DFT results

orthorhombic CSe2 [Cmce, no. 64], at 3 GPa by vdW-DF2 (remark: doubtful: it includes the strain energy of another functional's geometry) => enthalpy relative to the P42/mnm phase -41.17 meV per atom